First-principles data

BaSr4S5 (space group Immm); r²SCAN+rVV10; mean on-site interatomic force constant (IFC) for Ba 94 N/m; mean on-site interatomic force constant (IFC) for Sr 81 N/m; mean on-site interatomic force constant (IFC) for S 77 N/m
La2SiO4(CN2) (space group P2_1/c); r2SCAN; rms vibrational amplitude of C in the a direction at 298 K 0.081 angstrom; rms vibrational amplitude of C in the b direction at 298 K 0.082 angstrom; C c-axis RMS displacement at 298 K 0.095 angstrom; rms vibrational amplitude of O in the a direction at 298 K 0.100 angstrom; rms vibrational amplitude of O in the b direction at 298 K 0.101 angstrom; O c-axis RMS displacement at 298 K 0.098 angstrom
Ba3CrO5 (space group I4/mcm); r²SCAN+U (remark: has imaginary modes; without LO-TO splitting); highest-frequency Γ mode without LO–TO splitting 763 1/cm
AsTe (space group P-1); r²SCAN+rVV10; average phonon frequency of the As atoms 152 1/cm; average phonon frequency of the Te atoms 90 1/cm
scandium(III) telluride (space group C2/m); r²SCAN and r²SCAN+rVV10; clamped-ion dielectric permittivity ε(∞) 11.7; ionic permittivity 12.9; RI 3.42; Δn 0.144; normal-incidence reflectivity from ε∞ 0.299; αel 27.6 Å³ per formula unit
Cd2SeS (space group I-42d); r²SCAN+rVV10; calculated direct gap Eg^dir 1.24 eV
β-ZrSi (space group Cmcm); r2SCAN (remark: without LO-TO splitting); highest-frequency Γ mode without LO–TO splitting 401 1/cm
Na4CuAuAs2 (space group C2/m), at 300 K; r2SCAN; frequency below which phonons contribute 50% of κL in 100 nm grains 41 1/cm; frequency below which phonons contribute 90% of κL in 100 nm grains 138 1/cm
lanthanum sulfate (space group C2/c); r2SCAN; average longitudinal optical (LO) phonon energy 52 meV
La7Pd3 (space group P6_3mc); r2SCAN; mean on-site interatomic force constant (IFC) for La 51 N/m; mean on-site interatomic force constant (IFC) for Pd 44 N/m
lanthanum oxyorthosilicate (space group C2/c), holes; HSE06 + SOC (remark: The holes are so heavy that they may hop rather than move in bands, which the calculation assumes); thermopower S with 1e+18 carriers/cm³ at 600 K 790 μV/K; thermopower S with 1e+19 carriers/cm³ at 600 K 592 μV/K; thermopower S with 1e+20 carriers/cm³ at 600 K 394 μV/K; thermopower S with 1e+21 carriers/cm³ at 600 K 201 μV/K
Hf2Te (space group C2/m); r2SCAN; one-dimensional r.m.s. amplitude of vibration of hafnium atoms at 298 K 0.075 angstrom; one-dimensional r.m.s. amplitude of vibration of tellurium atoms at 298 K 0.079 angstrom
Cd2SiO4 (space group Fddd), at 300 K; r2SCAN; 3rd-order/2nd-order force ratio in percent for thermal displacements with classical statistics 15; 4ph percentage of the scattering rate of heat-carrying modes 10; coherence contribution to lattice thermal conductivity in percent 10
CuAu-ordered CuInTe2 (space group P-4m2), electrons; r²SCAN + SOC (remark: The undoped crystal's own electrons and holes change the coefficient by 10 μV/K or more up to 10¹⁹ per cm³ at 600 K and up to 10¹⁹ at 900 K, and the second set's often at heavier doping and lower temperature too. Those values hang on the gap, and on giving electrons and holes the same relaxation time. r2SCAN usually makes a gap too narrow. HSE06 gives these bands a gap of 0.63 eV); thermopower S with 1e+18 carriers/cm³ at 600 K -189 μV/K; thermopower S with 1e+19 carriers/cm³ at 600 K -223 μV/K; thermopower S with 1e+20 carriers/cm³ at 600 K -94 μV/K
cubic calcium fluoride; r2SCAN; highest polar LO phonon frequency 476 1/cm; vs experiment: zone-centre LO phonon = 482 cm⁻¹ (cubic, 298 K)
wurtzite AlSb (space group P63mc), at 300 K; r²SCAN+rVV10; lattice thermal conductivity κL in the a direction 46 W m⁻¹ K⁻¹; lattice contribution to the b-axis thermal conductivity 46 W m⁻¹ K⁻¹; c-axis lattice thermal conductivity 44 W m⁻¹ K⁻¹; vs experiment: AlSb (sphalerite, F-43m): thermal conductivity = 60 W/(m K) (300 K); AlSb (zincblende, F-43m): thermal conductivity = 0.56 W/(cm K) (polycrystal, 300 K, large grain)
Hf2TlC MAX phase; r2SCAN; electrical resistivity at 300 K 12.0 μΩ-cm
nevskite (BiSe) (space group P-3m1); r²SCAN+rVV10 (remark: may be too low, without LO-TO splitting); upper limit of the phonon spectrum 175 1/cm
Mg3CoO4 (space group Cmmm); r²SCAN+U; rms vibrational amplitude of Mg in the a direction at 298 K 0.064 angstrom; rms vibrational amplitude of Mg in the b direction at 298 K 0.064 angstrom; Mg c-axis RMS displacement at 298 K 0.064 angstrom; rms vibrational amplitude of Co in the a direction at 298 K 0.062 angstrom; rms vibrational amplitude of Co in the b direction at 298 K 0.061 angstrom; Co c-axis RMS displacement at 298 K 0.061 angstrom
silver metasilicate (space group P2_12_12_1), holes; HSE06 + SOC; thermopower S with 1e+18 carriers/cm³ at 600 K 708 μV/K; thermopower S with 1e+19 carriers/cm³ at 600 K 510 μV/K; thermopower S with 1e+20 carriers/cm³ at 600 K 313 μV/K; thermopower S with 1e+21 carriers/cm³ at 600 K 133 μV/K
Hg2ZnS3 (space group P3m1), electrons; HSE06 + SOC; peak thermoelectric power factor per relaxation time at 300 K 1.3 ×10¹⁰ W/(m K² s); peak thermoelectric power factor per relaxation time at 600 K 3.5 ×10¹⁰ W/(m K² s); peak thermoelectric power factor per relaxation time at 900 K 6.3 ×10¹⁰ W/(m K² s)
Sr4Bi2O (space group I4mm); r²SCAN+rVV10 and r²SCAN; frequency of the most intense Raman mode 98 1/cm; area percentage of the strongest Raman peak 26; scattering efficiency of the strongest Raman line 440 ×10⁻⁹ per cm per sr; total Raman scattering efficiency 1700 ×10⁻⁹ per cm per sr; average electronic permittivity εel 8.10
Na2Zn(SeO4)2·2H2O (space group P-1); r2SCAN; rms vibrational amplitude of O in the a direction at 298 K 0.119 angstrom; rms vibrational amplitude of O in the b direction at 298 K 0.121 angstrom; O c-axis RMS displacement at 298 K 0.118 angstrom
Na2MnCl4 (space group Pbam), at 300 kelvin; r²SCAN+U; phonon frequency at which cumulative κ_lat reaches 50% of the total 50 1/cm; phonon frequency at which cumulative κ_lat reaches 90% of the total 165 1/cm